Computed values

Q: What does r²SCAN+rVV10 give for Ni2Ba2GeP [Pnma, orthorhombic] (species: Ba)?
A: The energy to give off solid Ba is 0.68 eV per Ba atom and the mass that the first step gives off as Ba is 13.9 %.